DFT results

In the lab, Sn (Fd-3m) shows a bulk modulus of 42.6 GPa (α (diamond cubic)). Within PBE, alpha-elemental tin is found to have a bulk modulus of 36 GPa.
Experimentally, CeB6 (Pm-3m) has a C11 of 473 GPa (single crystal, 200 K, ultrasonic), a C12 of 19 GPa (CsCl-type), a C44 of 81 GPa (CsCl-type) and an ordered moment of 0.7 μB (CaB6 type, for Ce, 1.3 K). Within LDA, cubic cerium hexaboride (CeB6) (space group Pm-3m) is found to have an arithmetic mean of the Voigt and Reuss shear moduli of 128.2 GPa, an E_VRH of 313.3 GPa, an elastic stiffness c11 of 523.8 GPa, an elastic stiffness c12 of 19.76 GPa, an elastic stiffness c44 of 78.60 GPa and a largest on-site spin moment of 0.507 μ_B.
Within PBE, tetragonal Hf3ZrO8 (space group P-4m2) (uniaxially strained by +1.5% along [100]) (remark: doubtful: the differences between the cells may be largely numerical noise or rounding) is found to have a hole effective mass m_h* harmonically averaged over directions of 1.259 mₑ.
rhombohedral Hf2Ti2MoN5 (space group R3m) was studied in LDA, where its volume per atom equals 10 Å³/atom.
Within AM05, Sr2HgH6 (space group I4/mmm) (remark: doubtful: it includes the strain energy of another functional's geometry) is found to have an E_form of -0.2 eV per atom.
Mg2PBr (space group R3m) was studied in LDA, where its E_form equals -0.8 eV per atom.
Within PET-OMAD-S (machine-learned potential), tetragonal Ga3P2Bi (space group I-4m2) is found to have an arithmetic mean of the Voigt and Reuss shear moduli of 30.12 GPa, an E_VRH of 77.71 GPa, an elastic stiffness c11 of 101.1 GPa, an elastic stiffness c12 of 36.89 GPa, an elastic stiffness c13 of 47.03 GPa and an elastic stiffness c33 of 91.40 GPa.
Within PBE, SnSi2 (space group I-4m2) is found to have a theoretical lowest direct band-gap energy E_dir of 0.333 eV.